Computed values

compound, method, remark, result
gas-phase reaction LaCp2(NEtMe) → LaCp2 + NEtMe, a collision-limit estimate on PBE0-D3(BJ), not checked against measurements, "log10(k∞,max/s⁻¹) at 200 °C -16.2; log10(k∞,max/s⁻¹) at 300 °C -10.1; log10(k∞,max/s⁻¹) at 400 °C -5.8"
gas-phase reaction GaHBr2 → GaBr2 + H, a collision-limit estimate on ωB97M-V//PBE0-D3(BJ), not checked against measurements, "log10(k∞,max/s⁻¹) at 200 °C -17.9; log10(k∞,max/s⁻¹) at 300 °C -11.9; log10(k∞,max/s⁻¹) at 400 °C -7.7"
gas-phase reaction Ir(MeCp)(CO)2 → Ir(CO)2 + MeCp, a collision-limit estimate on ωB97M-V//PBE0-D3(BJ), not checked against measurements; spin-orbit coupling is treated only roughly, "log10(k∞,max/s⁻¹) at 200 °C -22.3; log10(k∞,max/s⁻¹) at 300 °C -15.1; log10(k∞,max/s⁻¹) at 400 °C -10.0"
gas-phase reaction [Ti(NHMe)4]2 → 2 Ti(NHMe)4, a collision-limit estimate on PBE0-D3(BJ), not checked against measurements, "log10(k∞,max/s⁻¹) at 200 °C 11.8"